PBE+U gives Co2InCrO5 (P63/mmc) a lattice constant a of 3.406 Å and a c lattice constant of 22.54 Å.
HSE06@PBE predicts that trigonal ordered Cd$_{0.5}$Zn$_{0.5}$Te (P3m1, #156) has a computed energy band gap of 1.5 eV.